gas-phase dissociative ionization e⁻ + GaH3(NCMe) → GaH3⁺ (as loosely held pieces) + MeCN + 2 e⁻, NCMe: acetonitrile by r²SCAN-D4//ωB97X-D3(BJ) (remark: not checked against measurements) => Eth (thermochemical, 0 K) 10.80 eV
gas-phase EI fragmentation CH2FCHF2 + e⁻ → [CHF2CH2]⁺ (rearrangement ion) + F + 2e⁻, parent molecule: 1,1,2-trifluoroethane by PBE0-D3(BJ)//ωB97X-D3(BJ) => Eth (thermochemical, 0 K) 12.17 eV